First-principles data

With DFT-r2SCAN, we obtain for La3Au4Al2 (C2/m) an Im ε_inter at ħω = 0.5 eV of 72, an Im ε_inter at ħω = 0.75 eV of 54, an Im ε_inter at ħω = 1 eV of 37, an Im ε_inter at ħω = 1.25 eV of 31, an Im ε_inter at ħω = 1.5 eV of 24 and an Im ε_inter at ħω = 2 eV of 15.

With r2SCAN+U, we obtain for CrUO4 (chromium uranate) (Pbcn) a valence band edge splitting ΔE_v between spin channels of 1.03 eV and an opposite-spin CBM relative to the overall CBM of 0.46 eV.

Calculations on CaSiTeO6 (P-31c) with r2SCAN shifted to the HSE06 gap yield a refractive index perpendicular to the c axis at 589 nm of 1.83 and a n_c(589 nm) of 1.75.

With DFT-r2SCAN, we obtain for Hf3Cu2Ga4 (C2/m) an avg. Im ε_inter for λ from 800 to 2500 nm of 26.

Calculations on Sr2IrPtAl4 (Amm2) with DFT-r2SCAN yield a σ_abs/V for a small spherical nanoparticle in water at λ = 400–700 nm of 28 μm²/μm³ and a σ_abs/V for a small spherical nanoparticle in water at λ = 700–1350 nm of 6.7 μm²/μm³.

Calculations on NaYGeCl6 (P-31c) with r2SCAN+rVV10 yield a V_zz at the Ge nucleus of 0.50 ×10²¹ V/m², an EFG asymmetry parameter η at the Ge site of 0.00, a Ge quadrupolar coupling magnitude of 2.38 MHz, a highest Ge NQR frequency of 0.397 MHz, a V_zz at the Cl nucleus of -6.59 ×10²¹ V/m² and an EFG asymmetry parameter η at the Cl site of 0.71.

With DFT-r2SCAN, we obtain for CaMgPd4Sn2 (R-3m) a ΔE_f of -0.69 eV per atom.

Calculations on Ba2OSe (Pmn2_1) with r2SCAN+rVV10 yield a minimum Ba–O interatomic distance of 2.53 Å and a minimum Ba–Se interatomic distance of 3.21 Å.

With DFT-r2SCAN, we obtain for SrMg3TiN4 (I41/a) an average Bader volume of Sr of 17.1 Å^3, an average Bader volume of Mg of 5.3 Å^3, an average Bader volume of Ti of 8.6 Å^3 and an average Bader volume of N of 19.7 Å^3.

With r2SCAN+rVV10, we obtain for BiHfSe (C2/m) a V_zz at the Bi nucleus of -55.0 ×10²¹ V/m², an EFG asymmetry parameter η at the Bi site of 0.18, a Bi quadrupolar coupling magnitude of 561 MHz, a highest Bi NQR frequency of 93.3 MHz, a V_zz at the Hf nucleus of 11.3 ×10²¹ V/m² and an EFG asymmetry parameter η at the Hf site of 0.09.

Calculations on low-temperature monoclinic barium bismuthate (P2_1/c) with DFT-r2SCAN yield a V_zz at the Ba nucleus of -6.52 ×10²¹ V/m², an EFG asymmetry parameter η at the Ba site of 0.37, a Ba quadrupolar coupling magnitude of 37.2 MHz and a highest Ba NQR frequency of 19.0 MHz.

With DFT-r2SCAN, we obtain for Mn3Sn2Ge (P6/mmm) a V_zz at the Mn nucleus of -7.45 ×10²¹ V/m², an EFG asymmetry parameter η at the Mn site of 0.73, a Mn quadrupolar coupling magnitude of 59.4 MHz, a highest Mn NQR frequency of 16.5 MHz, a V_zz at the Sn nucleus of -23.1 ×10²¹ V/m² and an EFG asymmetry parameter η at the Sn site of 0.00.